Simulation summary

[r2SCAN] tetragonal HgIn2GeN4 (No. 121): theoretical density = 7.99 g cm⁻³, signed distance to the hull of all other phases (positive above) = 181 meV per atom, cohesive energy of the solid = 3.46 eV atom⁻¹, DOS at E_F = 0.00 per eV per atom
[DD-r²SCANH with spin-orbit coupling] orthorhombic Cs2SbF5 (No. 63): calculated band-gap energy = 8.45 eV
[r2SCAN] orthorhombic Zr2Ir3Si4 (No. 64): cell volume per atom = 15.2 Å^3/atom
[r2SCAN] tetragonal Pt5ZnP (No. 123): G = 80 GPa, Young's modulus E = 216 GPa
[r2SCAN] rhombohedral Ba3Co10O17 (No. 166): formation energy per atom = -1.66 eV atom⁻¹
[r²SCAN+rVV10] hexagonal FeMo7S16 (No. 187): G = 34 GPa, Young's modulus E = 85 GPa
[optB86b-vdW] InSiS3 (P-31m): net spin moment = 0.00 μB per atom
[r2SCAN] PrCuSe2 (P21/c), (11-1) surface: γ_surf = 0.43 J m⁻²